Computed values

Task: estimate the vdW-DF result for the (11-20) MoSiC2 surface (P3m1) (4.7 Å film).
Answer: density of states within about 0.2 eV of the Fermi level 0.479 states/eV per atom